Computed values

* Sr<sub>2</sub>SbAs<sub>2</sub> in P4/mbm, #127: r²SCAN+rVV10 ε″ (interband, 3 eV) 6.5, ε″ (interband, 5 eV) 7.6